Computed values

| compound | space group | method | bulk modulus K [GPa] |
|---|---|---|---|
| Co$_3$Rh$_2$Pd$_4$ | I4/mmm, No. 139 | r2SCAN meta-GGA | 194 |
| Fe3Co4Al | Im-3m | r2SCAN meta-GGA | 202 |
| Zr$_3$Ni$_2$Si$_3$ | Pnma, No. 62 | r2SCAN meta-GGA | 140 |
| In$_4$Ga$_2$O$_9$ | Cmcm, No. 63 | r2SCAN meta-GGA | 186 |
| ordered MoGe$_{0.75}$Si$_{1.25}$ | P4/nmm, No. 129 | r2SCAN meta-GGA | 201 |
| Zr$_{12}$Sn$_2$TcSiO$_{32}$ | P1, No. 1 | r2SCAN meta-GGA | 187 |
| GdNi$_3$ | R$\bar{3}$m, No. 166 | r2SCAN meta-GGA | 139 |
| Mg2HfTiN4 | C2/c | r2SCAN+rVV10 | 204 |